r²SCAN run on Pd5InTe2 [I4/mmm] finished: bulk modulus = 49 GPa